DFT results

2H-WSe2 (P63/mmc), +3.38% shear strain between [11-20] and [1-100]
functional: DFT (LDA)
remark: doubtful
effective mass of electrons: 0.50 m_0

ScInGaAlS6 (R3)
functional: DFT-PBEsol
G_VRH: 29.90 GPa
modulus of elasticity (Hill average): 78.37 GPa
C11: 121.6 GPa
C12: 56.01 GPa
C13: 39.63 GPa

Pr2O2S (P-3m1), +1.5% biaxial strain in the (11-20) plane
functional: DFT-PBEsol
strain perpendicular to the (11-20) plane: -1.117 %

In2GaPBi2 (I-4m2)
functional: DFT (r2SCAN)
density: 6.520 g/cm^3
avg. NN distance rNN: 2.682 angstrom
unit-cell edge length a: 4.465 angstrom
length of lattice vector c: 19.12 angstrom
mean distance d_avg of the 4 nearest atoms from the Bi site: 2.805 angstrom

Co5VNb4 (P4/mmm)
functional: DFT (r2SCAN)
average DOS within approximately ±0.2 eV of the Fermi level: 1.008 states/eV per atom

Al2Ag2NiRhTi2 (P4mm)
functional: RPA@r²SCAN
E − E(P-4m2 ordering): 62.79 meV atom⁻¹

Cu5Ir3Ti8 (P4mm)
functional: DFT-PBEsol
mean atomic volume: 14.2 Å³ per atom

Ga2Nb3 (P4/mbm), fixed Nb3Sn2 cell
functional: DFT (r2SCAN)
average DOS within approximately ±0.2 eV of the Fermi level: 0.465 states/eV per atom

Sn4InMg3 (Pmmm)
functional: PET-MAD-S 1.6 (machine-learned potential)
enthalpy of formation: -0.04 eV atom⁻¹

ZnMg3O4 (Pmmm), biaxially strained by -1% in the (100) plane
functional: DFT-PBEsol
total (electronic + ionic) dielectric constant: 12.1

RhIrCr2Hf4 (P4/mmm)
functional: OFR2
calculated energy gap: 0.00 eV

BaZrN2 (R-3m), +1.6% biaxial strain in the (10-10) plane, other dimensions held
functional: MACE-MPA-0 (machine-learned potential)
strain energy: 7.735 meV atom⁻¹
average of the two in-plane principal stresses (tension taken as positive): 4.542 GPa

Bi3SbS3 (P2_1/m)
functional: DFT (r2SCAN)
mean atomic volume: 31.6 Å³ per atom

CuFeSi (P6_3/mmc)
functional: DFT-PBEsol
remark: not the ground state
B0: 193 GPa

AsSe2 (C2/m), at 2 GPa
functional: rev-vdW-DF2
calculated energy gap: 0.24 eV

Al4CuPt2 (C2/m)
functional: hybrid DFT (HSE06)
average DOS within approximately ±0.2 eV of the Fermi level: 0.238 states/eV per atom

cubic BAs (F-43m)
functional: WC
directional harmonic mean hole mass ⟨1/mh*⟩⁻¹: 0.232 m_0

Ga2Co5Mn (I4/mmm)
functional: DFT (r2SCAN)
total magnetic moment per atom: 1.30 μB per atom

CuBiSb (I4mm)
functional: HSE06+D3(BJ)
calculated energy gap: 0.00 eV

Hf3Ti3Ni4Zn2 (I4mm), I4mm order with 78% unlike pairs
functional: DFT-PBEsol
enthalpy of formation: -0.31 eV atom⁻¹

TiGeO4 (C2/m), C2/m order with 25% unlike pairs
functional: DFT (r2SCAN)
mean atomic volume: 10.9 Å³ per atom

AlNiPd6 (P4/mmm)
functional: optPBE-vdW
mean atomic volume: 14.7 Å³ per atom

Cu4Ti3Mg (R-3m)
functional: PBEsol+SOC
total magnetic moment per atom: 0.24 μB per atom

Mn3Si (P63/mmc)
functional: SCAN+rVV10
remark: not the ground state; doubtful: it includes the strain energy of another functional's geometry
enthalpy of formation: -0.14 eV atom⁻¹
experimental value: Mn3Si (Fm-3m): formation enthalpy -0.278 eV/atom (298 K)

C3H5N9 (P-1), biaxially strained by +3% in the (001) plane
functional: HSEsol
effective mass of electrons: 2.10 m_0

AuI (Cmcm)
functional: HSE06+D3
calculated energy gap: 3.02 eV

TeSe3O (P1), ε_[010] = +4.5%, uniaxial
functional: DFT (r2SCAN)
remark: doubtful: the cells may differ in a second way, such as a distortion that only some of them made, so their differences needn't come from the stated change
calculated energy gap: 1.50 eV

C38H22 (P21/c), at 2 GPa
functional: HSE06+D3
effective mass of electrons: 2.63 m_0

AlCo4U (F-43m)
functional: DFT-PBEsol
remark: doubtful
average DOS within approximately ±0.2 eV of the Fermi level: 1.390 states/eV per atom

La3GeN2 (I4/mmm)
functional: PET-OMat-S (machine-learned potential)
mean atomic volume: 24.1 Å³ per atom

IrCoPbO6 (P-31c)
functional: PBEsol+DMFT
long-time d-shell moment in the paramagnet (maximum over sites): 0.072 Bohr magnetons
instantaneous d-shell moment (maximum over sites): 1.220 Bohr magnetons
quasi-particle mass in units of the bare band mass: 1.032

Pd2Cu7 (P-31m), fixed Ni7Pd2 cell
functional: DFT (r2SCAN)
calculated energy gap: 0.00 eV